DFT results

| crystal | space group | case | functional | remark | substitutional energy [eV] |
|---|---|---|---|---|---|
| SnGe3Si2N8 | Pm | Sb substituting for Si (site 1 of 2), 1 in 4 | PET-OMat-S (machine-learned potential) | - | 4.41 |
| ordered Ge0.5Si0.5O2 | No. 65 | N_O center (next to 2 Ge and 1 Si), sublattice concentration 1/16 | r²SCAN | - | 4.47 |
| ordered Ge0.1Si0.9 | No. 82 | Bi_Ge center, sublattice concentration 1/4 | GGA-PBEsol | - | 1.37 |
| 2H ε-GaSe | - | Fe_Ga center (site 2 of 2), sublattice concentration 1/16 | PBE+D3(BJ) | doubtful | 1.77 |